Calculated properties

Task: estimate the r2SCAN result for a single O atom inserted into amorphous Ti₃₇Al₂₇C₃₆ (in one cell, at the highest saddle of the easiest endless path, with nearby atoms Al 1.80, Al 1.87, Ti 1.96, Ti 2.46 Å away) (remark: a learned potential made the glass).
Answer: imaginary vibrational frequency of O in the fixed host (lowest of three modes) 115 cm⁻¹, vibrational frequency of O in the fixed host (middle of three modes) 469 cm⁻¹ and vibrational frequency of O in the fixed host (highest of three modes) 576 cm⁻¹